Simulation summary

At the HSE level, a Si dangling bond (backed by two N and one O) with added S near the interface of SiO2 on Si3N4 (0.7 Å into the amorphous Si3N4 from interface 2) (remark: one site in one model; shallow levels aren't counted; a lower structure may be missing) shows a stable charge state at the VBM of amorphous Si3N4 of 0.00 e and a stable charge state at the CBM of amorphous Si3N4 of -1 e.

According to HSE, interstitial hydrogen near the interface between amorphous Al2O3 and the underlying amorphous Si3N4 (4.6 Å from interface 1 in a-Al2O3, bonded to 1 O for q = +1 and to 1 Al for q = -1) (remark: one site in one model; shallow levels aren't counted; its depth differs with its charge) has a stable charge state at the VBM of amorphous Si3N4 of 1 e and a stable charge state at the CBM of amorphous Si3N4 of -1 e.